{"compound": "Ga3InSc4Sr4", "space_group": "No. 107", "method": "PBEsol", "electronic density of states near the Fermi level (within about 0.4 eV) [states/eV per atom]": 0.707, "G_H [GPa]": 20.31, "Young's modulus E in the Hill approximation [GPa]": 51.84, "highest Gamma-point phonon wavenumber of the calculated cell [cm-1]": 237.6, "ΔE_mix vs. P4/nmm SrScIn and P4/nmm SrScGa [meV per atom]": 5.099, "ν_VRH": 0.276}
{"compound": "MoHfGe", "space_group": "No. 62", "method": "TM", "electronic density of states near the Fermi level (within about 0.4 eV) [states/eV per atom]": 0.452}
{"compound": "paramontroseite VO2", "system": "-2% (001) biaxial strain", "method": "PBEsol+U", "electronic density of states near the Fermi level (within about 0.4 eV) [states/eV per atom]": 0.140, "spin polarization near the Fermi level [%]": 99.93, "largest atomic spin magnetic moment [Bohr magnetons]": 1.092}
{"compound": "Ni2La2AsP", "space_group": "No. 38", "method": "optB86b-vdW", "electronic density of states near the Fermi level (within about 0.4 eV) [states/eV per atom]": 0.559}
{"compound": "Ti6RuAlC4", "space_group": "P-6m2", "method": "SCAN+rVV10", "electronic density of states near the Fermi level (within about 0.4 eV) [states/eV per atom]": 0.370}
{"compound": "SnCuZnSiAs4", "space_group": "No. 82", "method": "TPSS", "electronic density of states near the Fermi level (within about 0.4 eV) [states/eV per atom]": 0.343}
{"compound": "Al3Ti3Si2C4", "space_group": "No. 164", "method": "mBEEF", "electronic density of states near the Fermi level (within about 0.4 eV) [states/eV per atom]": 0.236}
{"compound": "CrHfAs2", "space_group": "P-3m1", "system": "+1% biaxial strain in the (0001) plane", "method": "SCAN", "electronic density of states near the Fermi level (within about 0.4 eV) [states/eV per atom]": 0.427, "largest atomic spin magnetic moment [Bohr magnetons]": 3.254}
{"compound": "AlZn2Pt", "space_group": "No. 123", "method": "HISS", "electronic density of states near the Fermi level (within about 0.4 eV) [states/eV per atom]": 0.207}
{"compound": "GaInBa6O10", "space_group": "No. 121", "method": "r2SCAN", "electronic density of states near the Fermi level (within about 0.4 eV) [states/eV per atom]": 1.078}
{"compound": "Al2ZrZn3Ir6", "space_group": "No. 71", "system": "+1.5% (100) biaxial strain", "method": "HISS", "electronic density of states near the Fermi level (within about 0.4 eV) [states/eV per atom]": 0.163, "elastic strain energy [meV per atom]": 8.746, "mean in-plane stress (negative in compression) [GPa]": 6.458}
{"compound": "Ir3MnV2", "space_group": "No. 123", "method": "HISS", "electronic density of states near the Fermi level (within about 0.4 eV) [states/eV per atom]": 0.348, "spin polarization near the Fermi level [%]": 93.58, "largest atomic spin magnetic moment [Bohr magnetons]": 4.310}